crystal; symmetry; case; method; remark; result
Ge4Si5Sn; C2; neutral V_Sn, 40-site supercell, all Δμ = 0 relative to the elemental phases; PET-OMat-S (machine-learned potential); -; ΔEf 2.90 eV
eulytite (Bi4O12Si3); -; Re_Bi, 1 out of 8; HSE06 hybrid DFT; doubtful; substitution energy 3.14 eV
LaScAgGa; F-43m; neutral Sc-on-La antisite, 32-atom cell, from the pure elements; BLYP; doubtful: it includes the strain energy of another functional's geometry; ΔEf -0.49 eV
PtSi3Y2; P6/mmm; Cu_Pt, 1 out of 4; TM; -; near-Fermi-level density of states (DOS, window half-width ≈ 0.4 eV) 0.341 states/eV per atom
CaCo2NSi2; I4/mmm; (100)-oriented surface, 7.4 Å slab; r2SCAN meta-GGA; -; calculated band gap 0.00 eV
CsRbSe6; P1; -; HSEsol; doubtful: it includes the strain energy of another functional's geometry; CsSe3–RbSe3 mixing energy (P-1 endmembers as reference) 2.566 meV/atom
SrIrSi; P213; -; r2SCAN meta-GGA; -; "lattice parameter along the a axis 6.480 Å; density 7.517 g/cm3; average nearest-neighbor distance ⟨dNN⟩ 2.569 Å; minimum atomic pair distance r_min 2.330 Å"
In3Zn2; -; (100) slab, ~11 Å thick, outermost In replaced by Mg; EV93; doubtful: the run may have ended in a false, metastable or unconverged electronic or spin state; work function Φ 3.55 eV